{"compound": "the reaction NiCl2* + Si* → NiCl* + SiCl* on Ni-terminated δ-Ni2Si(100) (axes b < a < c)", "method": "RPBE//rev-vdW-DF2", "remark": "the surface itself rearranges; the saddle is only one stage's, and another may be higher; DFT didn't follow the whole path", "activation barrier from the separately adsorbed reactants [eV]": 0.32}
{"compound": "reaction IrF* + H* → Ir* + HF* on Ir(211)", "method": "optB88-vdW//rev-vdW-DF2", "remark": "the same calculation in rev-vdW-DF2 missed its lab check; the saddle is only one stage's, and another may be higher; DFT didn't follow the whole path", "activation barrier from the separately adsorbed reactants [eV]": 1.28}
{"compound": "reaction Me-amd* + O* → CH3NC(CH2)NCH3* + OH* on Ru(10-11)", "system": "Me-amd: N,N'-dimethylacetamidinate", "method": "r2SCAN+rVV10//rev-vdW-DF2", "remark": "the same calculation in rev-vdW-DF2 missed its lab check; the barrier may be too low, as DFT didn't follow the whole path", "activation barrier from the separately adsorbed reactants [eV]": 1.31}
{"compound": "reaction Ti(N(CH3)2)2Cl2* + SiI3* → Ti(N(CH3)2)2Cl* + SiClI3* on Si-terminated C54-TiSi2(111)", "method": "RPBE//rev-vdW-DF2", "remark": "a lower path, on which other bonds change too, may exist; further bonds break past the saddle", "activation barrier from the separately adsorbed reactants [eV]": 1.85}
{"compound": "step in which adsorbed CH3CNC and adsorbed O react to give adsorbed CH2CNC and adsorbed OH on Rh(111)", "method": "optB88-vdW//rev-vdW-DF2", "remark": "the same calculation in rev-vdW-DF2 missed its lab check", "activation barrier from the separately adsorbed reactants [eV]": 1.14}
{"compound": "step in which adsorbed CH3C(O)O and adsorbed O react to give adsorbed CH2C(O)O and adsorbed OH on Mo(110)", "method": "RPBE//rev-vdW-DF2", "activation barrier from the separately adsorbed reactants [eV]": 1.46}
{"compound": "the reaction SiCl* + H* → HCl* + Si* on Co(0001)", "method": "rev-vdW-DF2", "remark": "this method missed its lab check; the path may rise further; only an estimate, as no saddle converged", "activation barrier from the separately adsorbed reactants [eV]": 2.96}
{"compound": "reaction TiNBr* + H* → TiN* + HBr* on N/Ti-terminated TiN(100)", "method": "r2SCAN+rVV10//rev-vdW-DF2", "remark": "the same calculation in rev-vdW-DF2 missed its lab check; freeing the products takes more than this barrier; only an estimate, as no saddle converged; a reactant or product has no intact minimum", "activation barrier from the separately adsorbed reactants [eV]": 2.48}
{"compound": "reaction of adsorbed H2O with adsorbed Cl to give adsorbed HCl and OH on the Si-terminated hexagonal MoSi2(10-11) surface", "method": "rev-vdW-DF2", "remark": "this method missed its lab check", "activation barrier from the separately adsorbed reactants [eV]": 0.48}
{"compound": "the reaction Ti(CH3)* + H* → Ti* + CH4* on Al-terminated γ-TiAl(110)", "method": "RPBE//rev-vdW-DF2", "remark": "may include the slab's own magnetism; the saddle is only one stage's, and another may be higher; DFT didn't follow the whole path", "activation barrier from the separately adsorbed reactants [eV]": 0.72}
{"compound": "surface reaction WCl5_ads + H_ads → WCl4_ads + HCl_ads on Si-terminated tetragonal WSi2(112)", "method": "optB88-vdW//rev-vdW-DF2", "remark": "the same calculation in rev-vdW-DF2 missed its lab check; close to its periodic image, so may depend on the cell's size; only an estimate, as no saddle converged; a reactant or product has no intact minimum", "activation barrier from the separately adsorbed reactants [eV]": 2.14}
{"compound": "the reaction WH2Cp2* + H* → WH2(Cp)* + CpH* on W(110)", "method": "r2SCAN+rVV10//rev-vdW-DF2", "remark": "the same calculation in rev-vdW-DF2 missed its lab check; the barrier may be far too high, as the path may not begin at the reactant's lowest pose; only an estimate, as no saddle converged", "activation barrier from the separately adsorbed reactants [eV]": 1.68}